Simulation summary

Task: estimate the PET-MAD-S 1.6 (machine-learned potential) result for Ga2AlN2P [Imm2, No. 44].
Answer: lowest q = 0 optical phonon frequency ν_opt (minus sign if imaginary) 162.7 cm⁻¹

Q: What does SevenNet-l3i5 (machine-learned potential) give for a neutral H interstitial in Fe9PtPdNi [Amm2, No. 38] (24-atom simulation cell, with respect to the elemental phases)?
A: The formation enthalpy is 0.1 eV.

Q: What does PBEsol+DMFT give for In3TiGa5Sb9 [Cc, No. 9] (two widely spaced dopants)?
A: The maximum long-time d-shell magnetic moment in the paramagnetic phase is 1.120 μB and the largest instantaneous d-electron local moment is 1.772 μB.

Q: What does PBEsol give for the (010) surface of Y2RhSi2 [C2/m] (6.3 Å film)?
A: The surface formation energy is 1.9 J/m².

Q: What does BLYP give for Pd3Au3In2 [Pmmm]?
A: The density of states within about 0.4 eV of the Fermi energy is 0.324 states/eV per atom.

Task: estimate the HSE06 result for Mo3S5Se [P3m1].
Answer: computed max. energy gap near EF 1.083 eV and computed E_LUMO − E_HOMO 1.083 eV

Task: estimate the MACE-MPA-0 (machine-learned potential) result for BaAg4Zn [P-6m2, No. 187].
Answer: atomic volume 23 Å3/atom

Q: What does r²SCAN give for NbNi6In [P4/mmm]?
A: The density of states within about 0.4 eV of the Fermi energy is 0.421 states/eV per atom.

Task: estimate the r²SCAN result for Ga substituting for Zn (site 3 of 3) in Ca2PdZn4Si3 [P-4m2] (1 in 12).
Answer: density of states within about 0.4 eV of the Fermi energy 0.273 states/eV per atom

Q: What does GAM give for W substituting for Sb in Cu3SbS4 [P-43m] (1 in 4)?
A: The density of states within about 0.4 eV of the Fermi energy is 0.208 states/eV per atom.

Q: What does HSE06 give for Hf on the Zr site in YZr2N3 [P-3m1, No. 164] (1-in-8 replacement)?
A: The density of states within about 0.4 eV of the Fermi energy is 0.238 states/eV per atom.

Q: What does PBEsol give for a neutral Ni antisite on the Sb site (4-fold site) in Sr2Ni4SnSb3 [P-4m2, No. 115] (30-atom simulation cell, with respect to the elemental phases)?
A: The formation enthalpy is 1.6 eV.